First-principles data

At the PBEsol level, trigonal Mg2HgZn5Se8 (P3m1) (-1.5% uniaxial strain parallel to [11-20]) shows an elastic strain energy of 1.059 meV atom⁻¹ and an applied uniaxial stress (σ > 0 for tension) of -0.935 GPa.
According to HSE06, HfZr2PbO8 (I-42m) has a calculated band gap of 3.59 eV.
At the PBEsol level, monoclinic TaNbPt2 (C2/m) (+1.6% biaxial strain parallel to (001)) shows a minimum optical phonon frequency ω_min at the Γ point (imaginary modes negative) of 69.45 cm^-1.
At the MS0 level, trigonal Al3AsSb2 (P3m1) (-0.8% biaxial strain parallel to (0001)) shows an elastic strain energy of 1.506 meV atom⁻¹ and a half-trace of the in-plane stress tensor (compression negative) of -1.114 GPa.
At the HSE06 level, CaMgZn2Cd (I-4m2) shows a volume per atom of 22.6 A^3/atom.
At the r2SCAN+SOC level, orthorhombic Ta3PtN (Pmmm) shows a density of states within about 0.2 eV of the Fermi energy of 0.611 states/eV per atom.
At the MACE-MPA-0 (machine-learned potential) level, HfZr3O8 (P1) shows a ΔHf of -3.58 eV/atom.
According to LDA, orthorhombic In2Ga2AsSb3 (Pmm2) has a calculated band gap of 0.00 eV.